According to transition-state theory on r²SCAN+rVV10, the reaction O-H* + Ru(EtCp)2 → O-Ru(EtCp)* + EtCpH (Ru(EtCp)2 = bis(ethylcyclopentadienyl)ruthenium) at a full inhibitor layer of (dimethylamino)trimethylsilane (bound by SiMe3(NMe2) + H* → SiC3H9* + C2H7N; 2.5 per nm²), less one molecule per cell, on α-cristobalite SiO2(101) with 4.9 Q³ silanols per nm² (1.63 nm² periodic slab, gas held at 10 Pa) (remark: not checked against measurements; from a constrained structure, not a true saddle; the separated products may be too high; with estimated vibrations) has a log10 of the net turnover frequency in s⁻¹ at 150 °C, neglecting competing reactions of -23.0, a log10 of the net turnover frequency in s⁻¹ at 250 °C, neglecting competing reactions of -19.2 and a log10 of the net turnover frequency in s⁻¹ at 350 °C, neglecting competing reactions of -16.7. According to transition-state theory on HSE06-D3(BJ)//r²SCAN+rVV10, the reaction O-H* + Hf(NMe2)4 → O-Hf(NMe2)3* + HNMe2 (Hf(NMe2)4 = tetrakis(dimethylamido)hafnium) at a full inhibitor layer of butylphosphonic acid (bound by BuPO3H2 + OH* → PC4H10O3* + H2O; 5.4 per nm²) on amorphous Al2O3 with 7.2×10¹⁴ OH/cm² (1.11 nm² periodic slab, gas held at 10 Pa) (remark: not checked against measurements; from a constrained structure, not a true saddle; one patch of a glass that a learned potential made; the final products' energy is unknown; the reference layer relaxed to a lower form; the slab has a lower form; with estimated vibrations) has a log10 of the net turnover frequency in s⁻¹ at 150 °C, neglecting competing reactions of -171.2, a log10 of the net turnover frequency in s⁻¹ at 250 °C, neglecting competing reactions of -139.5 and a log10 of the net turnover frequency in s⁻¹ at 350 °C, neglecting competing reactions of -118.0. At the transition-state theory on r²SCAN+rVV10 level, the reaction BuSH → SH* + C4H9* (BuSH = butanethiol) on bare Cu(110) (1.08 nm² cell, gas at 10 Pa) (remark: this method missed its lab check on sticking probabilities; the product can fall back, so it assumes a further step that takes 1 s; with estimated vibrations) shows a log10 of the net turnover frequency in s⁻¹ at 150 °C, neglecting competing reactions of 0.7, a log10 of the net turnover frequency in s⁻¹ at 250 °C, neglecting competing reactions of 2.5, a log10 of the net turnover frequency in s⁻¹ at 350 °C, neglecting competing reactions of 2.2 and a log10 of the net turnover frequency in s⁻¹ at 450 °C, neglecting competing reactions of 1.0. According to transition-state theory on optB88-vdW//r²SCAN+rVV10, the reaction Ru(EtCp)(dmpd) → C14H19Ru* + H* (by C-H scission, with the H going to the surface's N; Ru(EtCp)(dmpd) = (2,4-dimethylpentadienyl)(ethylcyclopentadienyl)ruthenium) on clean (100) surface of TiN (1.16 nm² periodic slab, gas held at 10 Pa) (remark: r2SCAN+rVV10 missed its lab check on sticking probabilities; the product can fall back, so it assumes a further step that takes 1 s; with estimated vibrations) has a log10 of the net turnover frequency in s⁻¹ at 150 °C, neglecting competing reactions of -10.3, a log10 of the net turnover frequency in s⁻¹ at 250 °C, neglecting competing reactions of -10.9, a log10 of the net turnover frequency in s⁻¹ at 350 °C, neglecting competing reactions of -11.3 and a log10 of the net turnover frequency in s⁻¹ at 450 °C, neglecting competing reactions of -11.6. At the transition-state theory on rev-vdW-DF2//r²SCAN+rVV10 level, the reaction Hf(MeCp)2Me(OMe) → Hf(MeCp)2(OMe)* + Me* (Hf(MeCp)2Me(OMe) = methoxo(methyl)bis(methylcyclopentadienyl)hafnium) at a full inhibitor layer of ethanol (bound by EtOH → C2H5O* + ½ H2; 6.7 per nm²) on bare W(110) (1.48 nm² cell, gas at 10 Pa) (remark: not checked against measurements; a product has no bond to the surface, and might desorb; an unconfirmed saddle; the inhibitors move aside, over an unknown barrier; with estimated vibrations) shows a log10 of the net turnover frequency in s⁻¹ at 150 °C, neglecting competing reactions of -30.8, a log10 of the net turnover frequency in s⁻¹ at 250 °C, neglecting competing reactions of -25.9 and a log10 of the net turnover frequency in s⁻¹ at 350 °C, neglecting competing reactions of -22.6. At the transition-state theory on r²SCAN+rVV10 level, the reaction MoO2Br2 → MoOBr2* + O* on clean (0001) surface of ruthenium (1.01 nm² periodic slab, gas held at 10 Pa) (remark: this method missed its lab check on sticking probabilities; a higher saddle may lie on the way; a lower path may exist; a structure isn't fully relaxed; other bonds change too; the adsorbed molecule has a nearly broken bond; the product can fall back, so it assumes a further step that takes 1 s; with estimated vibrations) shows a log10 of the net turnover frequency in s⁻¹ at 150 °C, neglecting competing reactions of -5.7, a log10 of the net turnover frequency in s⁻¹ at 250 °C, neglecting competing reactions of -2.4, a log10 of the net turnover frequency in s⁻¹ at 350 °C, neglecting competing reactions of -1.7 and a log10 of the net turnover frequency in s⁻¹ at 450 °C, neglecting competing reactions of -1.4. At the transition-state theory on HSE06-D3(BJ)//r²SCAN+rVV10 level, the reaction O-H* + HfCp(NMe2)3 → O-Hf(C5H5)(NMe2)2* + HNMe2 (HfCp(NMe2)3 = (cyclopentadienyl)tris(dimethylamido)hafnium) at a full inhibitor layer of methanethiol (bound by MeSH + OH* → CH3S* + H2O; 3.3 per nm²) on amorphous HfO2 with 6.7×10¹⁴ OH/cm² (1.19 nm² periodic slab, gas held at 10 Pa) (remark: not checked against measurements; a spectator ligand has slipped on or left its metal; one patch of a glass that a learned potential made; the top may be a constrained point on the way into the layer; with estimated vibrations) shows a log10 of the net turnover frequency in s⁻¹ at 150 °C, neglecting competing reactions of -14.1, a log10 of the net turnover frequency in s⁻¹ at 250 °C, neglecting competing reactions of -12.8 and a log10 of the net turnover frequency in s⁻¹ at 350 °C, neglecting competing reactions of -11.9. According to transition-state theory on rev-vdW-DF2//r²SCAN+rVV10, the reaction [C6H6N]* + HfCl4 → Cl* + [C6H6N]HfCl3 at a full inhibitor layer of aniline (bound by aniline + OH* → C6H6N* + H2O; 4.3 per nm²), less one molecule per cell, on amorphous InGaZnO4 with 6.9×10¹⁴ OH/cm² (1.16 nm² periodic slab, gas held at 10 Pa) (remark: not checked against measurements; from a constrained structure, not a true saddle; one patch of a glass that a learned potential made; the separated products may be too high; the slab has a lower form; with estimated vibrations) has a log10 of the net turnover frequency in s⁻¹ at 150 °C, neglecting competing reactions of -1.2, a log10 of the net turnover frequency in s⁻¹ at 250 °C, neglecting competing reactions of -1.4 and a log10 of the net turnover frequency in s⁻¹ at 350 °C, neglecting competing reactions of -1.5. According to transition-state theory on r²SCAN+rVV10, the reaction NH2* + MeSO3H → O3SMe* + NH3 (MeSO3H = methanesulfonic acid) on a-Si3N4 slab terminated by NH2 (4.3 nm⁻²) and NH (4.3 nm⁻²) (1.16 nm² periodic slab, gas held at 10 Pa) (remark: this method missed its lab check on sticking probabilities; its edge-sharing tetrahedra may be unusually reactive; one patch of a glass that a learned potential made; the slab has a lower form) has a log10 of the net turnover frequency in s⁻¹ at 150 °C, neglecting competing reactions of 4.3, a log10 of the net turnover frequency in s⁻¹ at 250 °C, neglecting competing reactions of 3.6, a log10 of the net turnover frequency in s⁻¹ at 350 °C, neglecting competing reactions of 3.0 and a log10 of the net turnover frequency in s⁻¹ at 450 °C, neglecting competing reactions of 2.4. According to transition-state theory on r²SCAN+rVV10, the reaction [C6H17N2Si]* + HfCl4 → Cl* + [C6H17N2Si]HfCl3* at a full inhibitor layer of bis(dimethylamino)dimethylsilane (bound by SiMe2(NMe2)2 → SiC6H17N2* + ½ H2; 2.0 per nm²) on bare Mo(110) (1.54 nm² cell, gas at 10 Pa) (remark: not checked against measurements; an unconfirmed saddle; the product can fall back, so it assumes a further step that takes 1 s; with estimated vibrations) has a log10 of the net turnover frequency in s⁻¹ at 150 °C, neglecting competing reactions of -4.2, a log10 of the net turnover frequency in s⁻¹ at 250 °C, neglecting competing reactions of -4.8 and a log10 of the net turnover frequency in s⁻¹ at 350 °C, neglecting competing reactions of -6.1. At the transition-state theory on r²SCAN+rVV10 level, the reaction Hf(MeCp)2Me2 → Hf(MeCp)2Me* + Me* (Hf(MeCp)2Me2 = dimethylbis(methylcyclopentadienyl)hafnium) on W native oxide, modeled as a-WO3 with 4.1 OH/nm² (1.46 nm² periodic slab, gas held at 10 Pa) (remark: this method missed its lab check on sticking probabilities; one patch of a glass that a learned potential made; the product can fall back, so it assumes a further step that takes 1 s; with estimated vibrations) shows a log10 of the net turnover frequency in s⁻¹ at 150 °C, neglecting competing reactions of -0.3, a log10 of the net turnover frequency in s⁻¹ at 250 °C, neglecting competing reactions of -1.9, a log10 of the net turnover frequency in s⁻¹ at 350 °C, neglecting competing reactions of -4.0 and a log10 of the net turnover frequency in s⁻¹ at 450 °C, neglecting competing reactions of -5.5.